{"formula": "ordered Cd0.25Zn0.75S", "sg": "P-4m2, no. 115", "xc": "DFT (r2SCAN)", "lattice constant a [Å]": 3.878, "unit cell dimension c [Å]": 11.12, "mass per unit volume [g/cm^3]": 4.338, "average distance from each atom to its closest neighbor [Å]": 2.365}
{"formula": "Mg6SO3Se2", "sg": "P1", "case": "+1% biaxial strain in the (100) plane", "xc": "DFT (r2SCAN)", "lattice constant a [Å]": 6.158, "b-axis length [Å]": 6.280, "unit cell dimension c [Å]": 6.478, "mass per unit volume [g/cm^3]": 3.030, "average distance from each atom to its closest neighbor [Å]": 2.120, "shortest Mg nearest-neighbour distance [Å]": 1.963}
{"formula": "CaIn2SnO6", "sg": "R3, no. 146", "xc": "DFT (r2SCAN)", "lattice constant a [Å]": 5.531, "unit cell dimension c [Å]": 14.74, "mass per unit volume [g/cm^3]": 6.180, "average distance from each atom to its closest neighbor [Å]": 2.111}
{"formula": "Ag8Al", "sg": "I4/mmm, no. 139", "xc": "DFT (r2SCAN)", "lattice constant a [Å]": 8.640, "unit cell dimension c [Å]": 4.103, "mass per unit volume [g/cm^3]": 9.651, "average distance from each atom to its closest neighbor [Å]": 2.845}
{"formula": "InAlS3", "sg": "C2/m", "xc": "r2SCAN+D3(BJ)", "lattice constant a [Å]": 12.74, "b-axis length [Å]": 3.684, "unit cell dimension c [Å]": 9.877, "mass per unit volume [g/cm^3]": 3.418, "average distance from each atom to its closest neighbor [Å]": 2.309, "cell angle beta (conventional cell) [deg]": 94.03}
{"formula": "ordered Sc0.5In0.5N", "sg": "P3m1, no. 156", "case": "uniaxially strained by -4.5% along [1-100]", "xc": "DFT (r2SCAN)", "lattice constant a [Å]": 3.452, "unit cell dimension c [Å]": 5.572, "mass per unit volume [g/cm^3]": 5.258, "average distance from each atom to its closest neighbor [Å]": 2.108, "shortest In nearest-neighbour distance [Å]": 2.145, "distance from indium to the furthest atom in its first coordination sphere [Å]": 2.180}
{"formula": "ScGaAl2N4", "sg": "P3m1, no. 156", "case": "uniaxially strained by +1% along [0001]", "xc": "DFT (r2SCAN)", "lattice constant a [Å]": 3.207, "unit cell dimension c [Å]": 10.49, "mass per unit volume [g/cm^3]": 3.993, "average distance from each atom to its closest neighbor [Å]": 1.937, "shortest Al nearest-neighbour distance [Å]": 1.905, "distance from aluminum to the furthest atom in its first coordination sphere [Å]": 1.940}
{"formula": "SeTe2", "sg": "P1, no. 1", "case": "(001) biaxial strain, ε = +1%", "xc": "HSE06+D3", "lattice constant a [Å]": 4.566, "b-axis length [Å]": 7.177, "unit cell dimension c [Å]": 7.102, "mass per unit volume [g/cm^3]": 5.562, "average distance from each atom to its closest neighbor [Å]": 2.613, "shortest Se nearest-neighbour distance [Å]": 2.576}